Calculated properties

[r²SCAN] MgH2 (Pnma): electron mass (along b) = 0.33 m_e, electron mass (along c) = 0.56 m_e, electron mass (along a) = 0.75 m_e